Simulation summary

Formula; Case; Functional; Remark; Result
3C-SiC (F-43m) with Zn on 1.56% of the Si sites (7.6×10²⁰ cm⁻³); periodic array of neutral dopants, at the undoped r2SCAN lattice, no spin-orbit coupling; r2SCAN meta-GGA; not checked against measurements; "doping-induced conduction band edge shift (aligned at the host cores) 0.075 eV; spectral weight retained by the conduction band edge 98 %; zinc character of the conduction band edge 1.1 %; Ec(minority spin) − Ec(majority spin) 0.008 eV"
2H-MoS2 (P63/mmc) with a substitutional Ru_Mo density of 7.7×10²⁰ cm⁻³ (4.17% of the Mo sublattice); bulk, supercell with neutral dopants, fixed undoped r2SCAN+rVV10 lattice, Wyckoff site symmetry mm2, spin-orbit coupling omitted; HSE06 on r²SCAN+rVV10 geometries; "not checked against measurements; another form is close in energy, and other methods may prefer it"; "doping-induced conduction band edge shift (aligned at the host cores) 0.050 eV; spectral weight retained by the conduction band edge 74 %; ruthenium character of the conduction band edge 0.8 %"